When Pt3Rh6Se16 [P2/m] (compare: mixture) is calculated with DFT-LDA, the calculated E_g (LDA) is 0.00 eV.
When Al₁₃O₂₀ (aluminum oxide) [C2/m] (compare: mixture) is calculated with DFT-LDA, the calculated E_g (LDA) is 0.00 eV.
When AlB2 [P6/mmm] (compare: mixture) is calculated with DFT-LDA, the calculated E_g (LDA) is 0.00 eV.
We ran DFT-LDA on AlB2-type TaB2 [P6/mmm] (compare: mixture) and found that its calculated E_g (LDA) is 0.00 eV. When it is measured, the band gap is 0 eV (metallic, no gap).
When Ir₂PtGe₇ (iridium platinum germanide) [I4/mmm] (compare: mixture) is calculated with DFT-LDA, the calculated E_g (LDA) is 0.00 eV.
We ran DFT-LDA on Hf₃Hg₂N₂ (hafnium mercury nitride) [R3̄m] (compare: mixture) and found that its calculated E_g (LDA) is 0.00 eV.
When Ti₂Fe₄SnSi (titanium iron tin silicide) [P4/mmm] (compare: mixture) is calculated with DFT-LDA, the calculated E_g (LDA) is 0.00 eV.
We ran DFT-LDA on Ba₁₀Au₃I₁₇ (barium gold iodide) [P2₁/m] (compare: mixture) and found that its calculated E_g (LDA) is 1.48 eV.
When Zr₉Sn₃C₈ (zirconium tin carbide) [R3̄m] (compare: mixture) is calculated with DFT-LDA, the calculated E_g (LDA) is 0.00 eV.